Calculated properties

1. ZnSnO3 [R32]: DFT (LDA) incompressibility 187 GPa
2. Al5CrTi6 [P2/m]: MACE-MPA-0 (machine-learned potential) incompressibility 126 GPa
3. ScPt5As [P4/mmm], on the lattice of ScPt5P: DFT-HSE06 incompressibility 263 GPa
4. Ag4InMn3 [I4/mmm]: MACE-MPA-0 (machine-learned potential) (remark: not the ground state) incompressibility 76 GPa